First-principles data

Formula & Symmetry & System & Method & Remark & Electron band mass [m_0] \\
\hline
tantalum dioxide (TaO2) & I41/a & sheared by +4.5% between the [110] and [001] axes & mBEEF & - & 1.45 \\
C10H3Br2Cl2IN2 & P1 & P = 2 GPa & HISS & doubtful & 2.59 \\